Calculated properties

Calculations on the gas-phase ion-pair formation e⁻ + InMe2(AsH3) → InMe(AsH3)⁺ + CH3⁻ + e⁻ with B2GP-PLYP-D3(BJ)//ωB97X-D3(BJ) (remark: not checked against measurements) yield a reaction threshold energy from thermochemistry at 0 K of 7.96 eV.
Calculations on the gas-phase dissociative electron attachment e⁻ + BH2(tBu) → BH2 + tBu⁻ with CCSD(T)//ωB97X-D3(BJ) (remark: not checked against measurements) yield a reaction threshold energy from thermochemistry at 0 K of 4.11 eV.
Calculations on the gas-phase dissociative electron attachment e⁻ + CH2FCHF2 → CHF2⁻ + CH2F (parent molecule: 1,1,2-trifluoroethane) with r2SCAN-D4//ωB97X-D3(BJ) (remark: not checked against measurements) yield a reaction threshold energy from thermochemistry at 0 K of 3.16 eV.
With ωB97M-V//ωB97X-D3(BJ), we obtain for the electron-attachment-induced fragmentation of vapor-phase SiHBrI into SiHI⁻ and neutral Br (remark: not checked against measurements) a reaction threshold energy from thermochemistry at 0 K of 1.07 eV.
With PBE0-D3(BJ)//ωB97X-D3(BJ), we obtain for the gas-phase dissociative ionization e⁻ + SbBr2(NH2) → SbBr(NH2)⁺ + Br + 2 e⁻ (remark: not checked against measurements) a reaction threshold energy from thermochemistry at 0 K of 10.16 eV.
With B2GP-PLYP-D3(BJ)//ωB97X-D3(BJ), we obtain for the gas-phase dissociative electron attachment e⁻ + MoO2Cl(OEt) → MoO2(OEt)⁻ + Cl (remark: not checked against measurements) a reaction threshold energy from thermochemistry at 0 K of 2.73 eV.
Calculations on the gas-phase dissociative electron attachment e⁻ + Hf(NMe2)3(OH) → Hf(NMe2)3⁻ + OH with B2GP-PLYP-D3(BJ)//ωB97X-D3(BJ) (remark: not checked against measurements) yield a reaction threshold energy from thermochemistry at 0 K of 5.61 eV.
With PBE0-D3(BJ)//ωB97X-D3(BJ), we obtain for the electron-attachment-induced fragmentation of vapor-phase TeO2F into TeOF⁻ and neutral O (remark: not checked against measurements) a reaction threshold energy from thermochemistry at 0 K of 0.58 eV.